Computed values

4H-silicon carbide, chlorine replacing carbon (Cl_{C}) (site 1 of 2), substituted fraction x = 1/16
functional: WC
calculated width of the largest electronic gap close to E_F: 1.148 eV
calculated gap between the highest occupied and lowest unoccupied levels: 0.000 eV
expt.: undoped SiC (4H, P63mc): band gap 3.23 eV (approximate)

CdHgZnSe3 (P1), neutral cadmium antisite on the mercury site (Cd_{Hg}) (site 1 of 2), supercell size: 24 atoms
functional: hybrid DFT (HSE06)
calculated width of the largest electronic gap close to E_F: 1.288 eV
calculated gap between the highest occupied and lowest unoccupied levels: 1.288 eV

HfPt2Au, (110) film, about 12 Å thick, with Ag for the outermost Au
functional: DFT (PBEsol)
DOS near E_F (about ±0.2 eV): 0.360 states/eV per atom

(001)-oriented Pt8PdAl2 surface (C2/m), d_slab = 5.9 Å
functional: DFT (PBEsol)
DOS near E_F (about ±0.2 eV): 0.846 states/eV per atom

Y2MnS4 (Cmc2_1), neutral yttrium monovacancy (V_{Y}) (7-fold site), supercell size: 28 atoms
functional: LC-ωPBE
remark: not the ground state; doubtful
calculated width of the largest electronic gap close to E_F: 3.844 eV

ZrTaSi (P-62m)
functional: DFT (r2SCAN)
cell parameter a: 7.041 Å
unit-cell edge length c: 3.753 Å
theoretical density: 9.282 g/cm³
nearest-neighbor distance averaged over all atoms: 2.689 Å
mean bond length at the Si site for 9-fold coordination: 2.751 Å

Mg3Zn3S4Te2 (P3m1), bromine replacing sulfur (Br_{S}) (site 2 of 4), substituted fraction x = 1/12
functional: SOGGA
remark: doubtful
energy of substitution: 0.97 eV

BaWO4 (C2/c), Cd substituting for W, 1 in 4
functional: hybrid DFT (HSE06)
calculated gap between the highest occupied and lowest unoccupied levels: 2.561 eV
total magnetization of the cell: 4 Bohr magnetons
maximum spin magnetic moment on a single atom: 0.760 Bohr magnetons

Ti2CuSn (P4/mmm), neutral Sn-on-Ti antisite, 32-atom cell, from the pure elements
functional: DFT (PBEsol)
E_form: 0.74 eV

CrIr3 (Pm-3m), iron replacing iridium (Fe_{Ir}), substituted fraction x = 1/24
functional: DFT (r2SCAN)
DOS near E_F (about ±0.4 eV): 0.727 states/eV per atom
spin polarisation in the vicinity of the Fermi level: 30.77 %
total magnetization of the cell: 15.35 Bohr magnetons
maximum spin magnetic moment on a single atom: 3.139 Bohr magnetons

LuAlH4F2 (I4/mmm)
functional: DFT (PBEsol)
electron effective mass: 0.72 m_e

NiCuZnAl (P4mm)
functional: hybrid DFT (HSE06)
DOS near E_F (about ±0.4 eV): 0.258 states/eV per atom